{"compound": "ordered MgSn0.5Si0.5O3", "space_group": "#8", "method": "HSE03", "calculated energy band gap [eV]": 3.66}